First-principles data

Crystal  Symmetry  Functional  Result
trigonal indium nitride (In3N2)  No. 156  r²SCAN+rVV10  average surface energy γ_avg of the Wulff particle 0.84 J m-2; fractional area of the dominant set of symmetry-equivalent faces on the Wulff polyhedron 55 %; degree of flatness of the equilibrium particle shape 2.31; equilibrium crystal shape (ECS) elongation 1; formation energy at a particle size of 5 nm 0.057 eV/atom
tetragonal bismuth scandium oxide (BiSc2O2)  No. 139  DFT (r2SCAN)  average surface energy γ_avg of the Wulff particle 0.83 J m-2; fractional area of the dominant set of symmetry-equivalent faces on the Wulff polyhedron 41 %; degree of flatness of the equilibrium particle shape 1.12; equilibrium crystal shape (ECS) elongation 1; equilibrium crystal shape (ECS) sphericity Ψ 0.93; formation energy at a particle size of 5 nm -2.661 eV/atom
tetragonal intermetallic KTi2W5Bi  No. 129  r²SCAN+rVV10  average surface energy γ_avg of the Wulff particle 0.44 J m-2; fractional area of the dominant set of symmetry-equivalent faces on the Wulff polyhedron 85 %; degree of flatness of the equilibrium particle shape 11.38; equilibrium crystal shape (ECS) elongation 1; equilibrium crystal shape (ECS) sphericity Ψ 0.41
tetragonal Zr2MoCN2  No. 139  DFT (r2SCAN)  average surface energy γ_avg of the Wulff particle 1.23 J m-2; fractional area of the dominant set of symmetry-equivalent faces on the Wulff polyhedron 59 %; degree of flatness of the equilibrium particle shape 1.41; equilibrium crystal shape (ECS) elongation 1; equilibrium crystal shape (ECS) sphericity Ψ 0.80; formation energy at a particle size of 5 nm -1.085 eV/atom
monoclinic NaNbO3 (sodium metaniobate)  No. 13  DFT (r2SCAN)  average surface energy γ_avg of the Wulff particle 0.49 J m-2; fractional area of the dominant set of symmetry-equivalent faces on the Wulff polyhedron 34 %; degree of flatness of the equilibrium particle shape 1.27; equilibrium crystal shape (ECS) elongation 2.01; equilibrium crystal shape (ECS) sphericity Ψ 0.84; formation energy at a particle size of 5 nm -2.624 eV/atom
Zr2In2Si3Te  Cmcm  r²SCAN+rVV10  average surface energy γ_avg of the Wulff particle 0.76 J m-2; fractional area of the dominant set of symmetry-equivalent faces on the Wulff polyhedron 58 %; degree of flatness of the equilibrium particle shape 2.9; equilibrium crystal shape (ECS) elongation 1.06; equilibrium crystal shape (ECS) sphericity Ψ 0.76; formation energy at a particle size of 5 nm -0.432 eV/atom
Ta4WMo2As2  I4/mmm  r²SCAN+rVV10  average surface energy γ_avg of the Wulff particle 1.10 J m-2; fractional area of the dominant set of symmetry-equivalent faces on the Wulff polyhedron 70 %; degree of flatness of the equilibrium particle shape 4.46; equilibrium crystal shape (ECS) elongation 1; equilibrium crystal shape (ECS) sphericity Ψ 0.64; formation energy at a particle size of 5 nm -0.088 eV/atom
cubic Bi4Ti3O12 (BIT)  No. 220  DFT (r2SCAN)  average surface energy γ_avg of the Wulff particle 0.75 J m-2; degree of flatness of the equilibrium particle shape 1; equilibrium crystal shape (ECS) elongation 1; formation energy at a particle size of 5 nm -2.155 eV/atom